Computed values

Calculations on Ca12Fe8Zr7Si5O48 [P-1] with r2SCAN+U yield a volume per atom of 12 Å³/atom.

Calculations on Pu3Sb4 [I-43d] with r2SCAN+rVV10 yield a maximum local magnetic moment of 4.95 μB, a saturation magnetization of 0.00 T, an absolute value of the spin polarization at EF of 0.00 % and a magnetic energy difference ΔE = E_other − EFM (lowest-energy other order) of -69 meV per magnetic atom.

Calculations on the (100) surface of perovskite YGaO3 [Pnma] with r2SCAN+rVV10 yield an ionization potential (IP) of 6.5 eV.

Calculations on O7Pb2Y2 [Fd-3m] with r2SCAN meta-GGA yield an incompressibility of 158 GPa.

With r2SCAN meta-GGA, we obtain for a (0 1 0)-oriented Ba8In6O17 surface [C2/m] an ionization potential (IP) of 3.1 eV.

Calculations on neutral V_O in NbO6RuSr2 [P21/c] with r2SCAN meta-GGA yield a total magnetic moment change ΔM upon vacancy formation of 0.00 μB.

Calculations on Mg3Rh3Sb [R-3m] with r2SCAN meta-GGA yield a mass per unit volume of 7.01 g/cm3, an E_hull (compound itself excluded from the hull) of 41 meV per atom, a cohesive energy of 4.00 eV atom⁻¹ and a density of states at the Fermi energy of 0.46 per eV per atom.

Calculations on Sc2AsTe [R-3m] with r2SCAN+rVV10 yield an enthalpy of formation of -1.5 eV atom⁻¹.